First-principles data

At the r2SCAN level, orthorhombic Ba<sub>2</sub>Si [Pnma] (at T = 300 K) shows a lattice thermal conductivity along the a axis within a single 100 nm grain of 0.80 W/(m·K), a κ<sub>L</sub> along b in a single 100 nm grain of 0.88 W/(m·K) and an intragranular κ<sub>lat</sub> along the c axis (grain size 100 nm) of 0.82 W/(m·K).